Formula, Symmetry, System, Method, Remark, Highest phonon wavenumber at q = 0 (without LO–TO splitting) [1/cm]
Al4GeHfO10, "Amm2, no. 38", at 10 GPa, PET-MAD-S 1.6 (machine-learned potential), without LO-TO splitting, 940
Nb3C2, "R3m, no. 160", -, PET-OMAD-S (machine-learned potential), without LO-TO splitting, 656
Pd3Zn, "Pm-3m, no. 221", -, PET-MAD-S 1.6 (machine-learned potential), without LO-TO splitting, 229
CaPdAu4, F-43m, -, HISS, without LO-TO splitting, 224
Cd3Hg2SeTe4, I-4m2, -, Stillinger-Weber (force field), without LO-TO splitting, 203
MgCd4S2Se3, R3m, "-4.5% uniaxial strain along [0001], other dimensions held", PBEsol, without LO-TO splitting, 321
Sr2ZnO2Br2, C2/m, -0.5% biaxial strain in the (100) plane, PBEsol, without LO-TO splitting, 686
KNa2CdH5, Immm, on the lattice of KNa2MgH5, PBEsol, without LO-TO splitting, 1476